Ge(110), with one H on each top Ge atom, etch step (*Ge)(*GeH)2Ge• + ClF3(g) → (*Ge)(*GeH)2GeF + ClF2(g) (the dangling bond taking F from ClF3), 1.36 nm² cell by RPBE//r²SCAN+rVV10 (remark: r2SCAN+rVV10 missed its lab check on barriers; a structure isn't fully relaxed; no saddle was found; other bonds change too; semilocal DFT tends to lower or remove radicals' barriers) -> ΔE$_{overall}$ (maximum of later-state minus earlier-state energy, incl. desorption) 1.53 eV
inward transport of S at the Si-terminated hexagonal MoSi$_2$(10-11) surface, S coverage 1.4 × 10¹⁴ cm⁻², on-surface → subsurface (to 2.15 Å depth), lowest-energy site for each by RPBE on rescaled rev-vdW-DF2 geometries (remark: not checked against measurements; the saddle leads to a state with a displaced host atom) -> overall energy barrier without zero-point correction 5.36 eV